DFT results

According to r²SCAN+rVV10//rev-vdW-DF2, the reaction Ni(iPr-amd)2(g) + 1/2 [Al(N(CH3)2)3]2(g) → NiAl(s) + 2 CH3CH(CH3)NC(CH3)NC(CH3)CH3(g) + 3/2 HN(CH3)2(g) + 3/2 CH3NCH2(g) + H2(g) (iPr-amd: N,N'-diisopropylacetamidinate) (remark: this method missed its lab check, putting depositions too far uphill) has a reaction energy without zero-point or thermal corrections of 3.45 eV, a Gibbs free energy change at 200 °C for gaseous reactants and products each at 1 bar of -0.79 eV, a Gibbs free energy change at 300 °C for gaseous reactants and products each at 1 bar of -1.56 eV and a Gibbs free energy change at 400 °C for gaseous reactants and products each at 1 bar of -2.34 eV. According to rev-vdW-DF2, the reaction NiCp(NO)(g) + 5 O2(g) → Ni(s) + 5 CO2(g) + 3/2 H2(g) + 1/2 N2(g) + H2O(g) (remark: this method missed its lab check, putting depositions too far uphill) has a reaction energy without zero-point or thermal corrections of -22.68 eV, a Gibbs free energy change at 200 °C for gaseous reactants and products each at 1 bar of -23.88 eV, a Gibbs free energy change at 300 °C for gaseous reactants and products each at 1 bar of -24.10 eV and a Gibbs free energy change at 400 °C for gaseous reactants and products each at 1 bar of -24.33 eV. At the RPBE//rev-vdW-DF2 level, the reaction 5 TiCpCl3(g) + 3 SiCl4(g) + 16 H2(g) → Ti5Si3(s) + 5 CpH(g) + 27 HCl(g) (remark: this method missed its lab check, putting depositions too far uphill) shows a reaction energy without zero-point or thermal corrections of 24.23 eV, a Gibbs free energy change at 200 °C for gaseous reactants and products each at 1 bar of 18.13 eV, a Gibbs free energy change at 300 °C for gaseous reactants and products each at 1 bar of 16.82 eV and a Gibbs free energy change at 400 °C for gaseous reactants and products each at 1 bar of 15.55 eV. At the RPBE//rev-vdW-DF2 level, the reaction CoH(PF3)4(g) + 7/6 (CH3)2NNH2(g) → Co(s) + 4 PF3(g) + HCN(g) + 4/3 CH4(g) + 4/3 NH3(g) (remark: this method missed its lab check, putting depositions too far uphill) shows a reaction energy without zero-point or thermal corrections of 0.07 eV, a Gibbs free energy change at 200 °C for gaseous reactants and products each at 1 bar of -4.46 eV, a Gibbs free energy change at 300 °C for gaseous reactants and products each at 1 bar of -5.32 eV and a Gibbs free energy change at 400 °C for gaseous reactants and products each at 1 bar of -6.16 eV. At the RPBE//rev-vdW-DF2 level, the overall reaction WCl6 (g) + 3H2 (g) → W (s) + 6HCl (g) (remark: this method missed its lab check, putting depositions too far uphill) shows a reaction energy without zero-point or thermal corrections of 0.75 eV, a Gibbs free energy change at 200 °C for gaseous reactants and products each at 1 bar of -0.82 eV, a Gibbs free energy change at 300 °C for gaseous reactants and products each at 1 bar of -1.15 eV and a Gibbs free energy change at 400 °C for gaseous reactants and products each at 1 bar of -1.47 eV. At the rev-vdW-DF2 level, the reaction MoH2Cp2(g) + 2 SiH4(g) → MoSi2(s) + 10/3 C2H2(g) + 10/3 CH4(g) (remark: this method missed its lab check, putting depositions too far uphill) shows a reaction energy without zero-point or thermal corrections of 1.41 eV, a Gibbs free energy change at 200 °C for gaseous reactants and products each at 1 bar of -1.04 eV, a Gibbs free energy change at 300 °C for gaseous reactants and products each at 1 bar of -1.61 eV and a Gibbs free energy change at 400 °C for gaseous reactants and products each at 1 bar of -2.19 eV. At the RPBE//rev-vdW-DF2 level, ZrSi2(s) formation via ZrF4(g) + 2 Si2H6(g) → ZrSi2(s) + 2 SiF2(g) + 6 H2(g) (remark: this method missed its lab check, putting depositions too far uphill) shows a reaction energy without zero-point or thermal corrections of 2.56 eV, a Gibbs free energy change at 200 °C for gaseous reactants and products each at 1 bar of -0.33 eV, a Gibbs free energy change at 300 °C for gaseous reactants and products each at 1 bar of -0.88 eV and a Gibbs free energy change at 400 °C for gaseous reactants and products each at 1 bar of -1.42 eV.